Q: What does PBEsol give for the (010) surface plane of InGaAlSb3 [Cm, #8] (19.9 Å thick)?
A: The electron affinity is 4.06 eV.

Task: estimate the PBE result for the (100) surface plane of lanthanum copper oxysulfide [P4/nmm, #129] (6.0 Å thick).
Answer: electron affinity 2.75 eV

Q: What does PBE give for the (0001) surface of GaAlO3 [R-3] (8.9 Å film)?
A: The electron affinity is 3.08 eV.

Task: estimate the PBE result for the (10-10) surface plane of wurtzite zinc selenide [P63mc, #186] (3.5 Å thick).
Answer: electron affinity 3.53 eV
In the lab, ZnSe (F-43m) shows an electron affinity of 4.09 eV (300 K).

Task: estimate the PBE result for the (110) surface plane of cubic cadmium sulfide [F-43m, #216] (6.2 Å thick).
Answer: electron affinity 4.07 eV
As measured, CdS (P63mc) has an electron affinity of 4.5 eV.

Q: What does r2SCAN give for the (010) surface plane of MgZn2O3 [Imm2, #44] (14.5 Å thick)?
A: The electron affinity is 4.20 eV.

Task: estimate the HSE06 result for the (010) surface plane of GeSi2N4 [P21/m, #11] (7.4 Å thick).
Answer: electron affinity 4.47 eV

Q: What does PBEsol give for the (001) surface of BaGeO3 [P212121] (6.4 Å film)?
A: The electron affinity is 1.70 eV.

Q: What does r2SCAN give for the (11-20) surface plane of GaAlNP [R3m, #160] (3.5 Å thick)?
A: The electron affinity is 4.06 eV.

Q: What does PBE give for the (010) surface of Ta2O5 [Cmmm] (6.6 Å film)?
A: The electron affinity is 3.66 eV.
In the lab, Ta2O5 (phase not stated) shows an electron affinity of 3.3 eV.

Q: What does PBE0@PBE give for the (11-20) surface plane of ferroelectric lithium tantalate [R3c, #161] (7.7 Å thick)?
A: The electron affinity is 2.93 eV.

Task: estimate the HSE06@PBE result for the (001) surface plane of monoclinic zinc tungstate (5.0 Å thick).
Answer: electron affinity 3.30 eV